{"formula": "orthorhombic plutonium tribromide (PuBr3)", "sg": "Cmcm", "case": "two-dimensional (2D) nanosheet, 1L nanosheet", "xc": "rVV10+SOC", "remark": "doubtful", "density of states within about 0.2 eV of the Fermi level [states/eV per atom]": 1.534}
{"formula": "monoclinic ZrVSnSe6", "sg": "Cm", "case": "two-dimensional (2D) nanosheet, layer count 2", "xc": "r2SCAN+D3(BJ)", "density of states within about 0.2 eV of the Fermi level [states/eV per atom]": 0.305, "largest spin moment on one atom [μB]": 1.454}
{"formula": "tetragonal WRu3", "sg": "I4/mmm", "case": "(100) slab, slab thickness = 5.7 Å", "xc": "DFT-PBEsol", "remark": "doubtful", "density of states within about 0.2 eV of the Fermi level [states/eV per atom]": 1.263}
{"formula": "Ni3Au2CuSn6", "sg": "P-3m1", "case": "(10-10) surface, 7.0 Å film", "xc": "DFT-HSE06", "density of states within about 0.2 eV of the Fermi level [states/eV per atom]": 0.452}